electron-induced heterolytic cleavage WS3 → WS2⁺ + S⁻ in the gas phase; B2GP-PLYP-D3(BJ)//ωB97X-D3(BJ) (remark: not checked against measurements; spin-contaminated); thermochemical threshold at 0 K: 11.15 eV
gaseous CoCp(CO)⁻, doublet, anion of: carbonyl(cyclopentadienyl)cobalt; ωB97X-D3(BJ); min. Co-C distance (centre to ligand): 1.687 Å; longest center-to-ligand Co–C distance: 2.393 Å; C–Co–Cp(centroid) angle: 172 deg
SiCl2 adsorbed on Si/Ti-terminated C54-TiSi2(131) (axes a < b < c); r2SCAN+rVV10//rev-vdW-DF2 (remark: the same calculation in rev-vdW-DF2 missed its lab check; some starts fell apart, so it may be short-lived); adsorption energy E_ads (negative = bound): -3.86 eV; ΔE_form with HCl, SiH4 and H2 gases as the energy reference: -3.78 eV
solid phase of Ru(C5H5)(CO)2I, molecular crystal, P21/c, Z = 4 (primitive cell), ordered model of the disordered structure; rev-vdW-DF2; d_avg(Ru–I): 2.732 Å; d_avg(Ru–C): 2.145 Å; intermolecular d_min(O···H): 2.44 Å; intermolecular d_min(I···H): 3.05 Å; intermolecular d_min(C···H): 2.90 Å; intermolecular d_min(Ru···O): 4.39 Å
CCC surface species on an MoSi2(112) slab (tetragonal, Si-terminated); r2SCAN+rVV10//rev-vdW-DF2 (remark: the same calculation in rev-vdW-DF2 missed its lab check; the surface itself rearranges); formation energy relative to CH4(g) and H2(g): 5.63 eV
[RuF6]³⁻ trianion in the aqueous phase, oct., spin mult. 2; B3LYP-D4/C-PCM with no outer waters; highest harmonic vibrational frequency: 474 cm^-1
the gas-phase reaction BCl2(OEt) → BCl2 + OEt; PBE0-D3(BJ) (remark: not checked against measurements); BDE_298: 542.6 kJ/mol; reaction entropy at 298 K and 1 bar: 188 J/(mol K)
bixbyite indium oxide, Cu-on-In substitution (Cu_In), charge +1, spin 3/2, on the In site with 6 O at a mean 2.18 Å, about C1 symmetry, nucleus: O with 1 Cu at 2.02 Å and 2 In at 2.26 to 2.37 Å, 2.02 Å from the atom with the most spin; HSE06 hybrid DFT (remark: the ground state is unsure); isotropic hyperfine parameter a for ¹⁷O: -27.7 MHz; b(¹⁷O) in A∥ = a + 2b: -35.6 MHz; eQV_zz/h at the ¹⁷O nucleus: -12.5 MHz; EFG asymmetry parameter η: 0.32; ∫(ρ↑ − ρ↓) dV over the atom's Voronoi cell: 0.864 electrons; PAW-sphere s spin population of the atom: 0.016 electrons
substitutional defect (CH3)_N in an unsupported h-BN monolayer; r2SCAN+rVV10 (remark: the same atoms are lower as another defect; depends on the cell's size; not checked against measurements); formation energy when neutral (from graphite, H2 gas and N2 gas): 3.48 eV
8-formula-unit perovskite SrTiO3 cell containing 2 Sc in place of Ti and 1 vacant O site, most stable of the configurations tested, unstressed, P1 space group; GGA-PBEsol (remark: not checked against measurements); lowest Γ-point optical phonon frequency (39-atom cell, no LO-TO splitting): 35 cm^-1; max. optical phonon freq. at Γ (39-atom cell, no NAC): 844 cm^-1
iridium (Ir) (#225), S interstitial defect (S_i); GGA-PBEsol (remark: not checked against measurements); relative formation energy of S (most stable site = 0): 2.58 eV
a-In-Zn-O (cation ratio In:Zn = 5:1), O atom (bonded to 3 In; 1.53 Å from the defect) at interstitial H (charge -1; as a hydroxyl; nearest metals In at 2.5 Å, In at 2.6 Å, In at 2.6 Å, In at 2.7 Å and In at 3.0 Å); LAK on r2SCAN geometries (remark: such values missed their lab check; a learned potential made the glass; it may ionize in a larger cell; metals trap two of the electrons, and in HSE06 such forms are almost never as stable as charge +1; includes a lasting rearrangement of the glass); NQCC C_Q for ¹⁷O: 2.79 MHz
the reaction Si2Cl6* → SiCl2SiCl3* + Cl* on Si-terminated TiSi(210) (axes b < c < a); optB88-vdW//rev-vdW-DF2 (remark: the same calculation in rev-vdW-DF2 missed its lab check; DFT didn't follow the whole path; the saddle is mainly another motion than the bond's breaking); intrinsic activation energy of the surface step, from the adsorbed reactant: 0.10 eV; TS energy vs. gas-phase reactant: -1.01 eV
CCHCCHC adsorbed on the Rh(111) surface; RPBE//rev-vdW-DF2 (remark: the same calculation in rev-vdW-DF2 missed its lab check); formation energy relative to CH4(g) and H2(g): 7.58 eV
the gas-phase reaction Sn(NEtMe)2 → Sn(NHMe)(NEtMe) + C2H4; transition-state theory on ωB97M(2)//PBE0-D3(BJ) (remark: not checked against measurements); log10 k∞ (s⁻¹) at 200 °C: -16.4; log10 k∞ (s⁻¹) at 300 °C: -11.2; log10 k∞ (s⁻¹) at 400 °C: -7.4
F interstitial defect in a low-density amorphous InGaZnO4 network (5.53 g cm⁻³), site of a twofold-coordinated fluoride anion at charge -1, F–Ga and F–In distances of 2.00 and 2.20 Å respectively, Fermi energy at the conduction band edge, with respect to ½F2; HISS (remark: a learned potential made the glass; not checked against measurements; one site in one model); defect formation energy, q = -1: -3.58 eV